Calculated properties

Sn6As2TeSe3 in C2/m, monoclinic; r²SCAN+rVV10; centre of gravity of the occupied As 4p states with respect to the Fermi energy -3.03 eV; 5s-projected electron count per Te site in the occupied bands 1.7; centre of gravity of the occupied Te 5s states with respect to the Fermi energy -11.59 eV; 5p-projected electron count per Te site in the occupied bands 4.3; centre of gravity of the occupied Te 5p states with respect to the Fermi energy -3.21 eV; 4p-projected electron count per Se site in the occupied bands 4.4